ReGa$_{2}$Al [No. 136]; r2SCAN; heat of formation: -0.08 eV per atom
AgS$_{2}$ [No. 9]; r2SCAN; magnetization M: 0.00 Bohr magnetons per atom
CsSb [No. 139]; r²SCAN+rVV10; magnetization M: 0.00 Bohr magnetons per atom
LiCuH$_{3}$ [No. 221]; r2SCAN; r2SCAN resistivity of a square wire of width 8 nm at 300 K: 18.4 uOhm cm
Ag$_{3}$Ir(CN)$_{6}$ [No. 1], no spin; r2SCAN; computed E$_{g}$: 3.49 eV
NbOI$_{2}$ [No. 31], temperature: 300; r²SCAN+D4; 4-phonon to total scattering rate ratio for heat-carrying modes (phonon BTE, r2SCAN, 300 K): 11 %; Λ$_{50}$ at 300 K (phonon BTE, r2SCAN): 41.7 nm
NaBCl$_{4}$ [No. 121]; r²SCAN+rVV10; heat of formation: -1.49 eV per atom
NaTaO$_{3}$ [No. 148]; r2SCAN; frequency of the highest optical mode at q = 0 neglecting LO–TO splitting: 797 cm^-1; position of the strongest Raman peak between 700 and 1400 cm⁻¹: 732 cm^-1; differential Raman cross-section per unit volume of the most intense peak between 700 and 1400 cm⁻¹: 194.5 10⁻⁹ per cm and steradian; differential Raman cross-section per unit volume summed over all non-LO lines between 700 and 1400 cm⁻¹: 194.5 10⁻⁹ per cm and steradian; integrated intensity of the strongest Raman peak between 700 and 1400 cm⁻¹ relative to the whole spectrum: 44 %